First-principles data

compound  case  functional  remark  result
IrO2(110) at zero adsorbate coverage  etch step CHF3(g) → CHF (on 1 O) + 2 F (each on 1 Ir) (CHF3 breaking its C-F bond), 1.20 nm² surface cell  RPBE//r2SCAN+rVV10  not checked against measurements; a lower path may exist; a structure isn't fully relaxed; its electronic state is in doubt  reverse barrier 2.60 eV
AlHMe2 adsorbed on bare Ge(100), with buckled dimers (p(2×2))  coverage 0.78 per nm², reacted: split into AlC2H6 (on Ge) and H (on Ge), 1 Al-H bond opened  r2SCAN+rVV10  this method missed its lab check; counts from the monomer, though the vapour can be largely dimers; other products may be lower  ΔE_ads, reactive, from the gas phase (exothermic < 0) -2.03 eV
β-Si3N4  Mg_Si-H_i pair, charge 0, spin 1/2, about Cs symmetry, nucleus: N with 3 Si at 1.74 to 1.77 Å, 2.83 Å from the atom with the most spin, mean of 2 alike  r2SCAN on HSE06 geometries  in a test radical the isotropic part was over 25% off the all-electron value  isotropic part of the nitrogen-14 hyperfine tensor 8.26 MHz; axial part b of the ¹⁴N hyperfine interaction (A∥ = a_iso + 2b) 5.64 MHz
a 3-atom Al cluster on TiN(111), with a full layer of NH in the places of the next N  unreacted with the surface  GGA-PBEsol  the same calculation in r2SCAN+rVV10 missed its lab check; an idealized termination  energy of the heaped or upright form less the flat-lying form 0.39 eV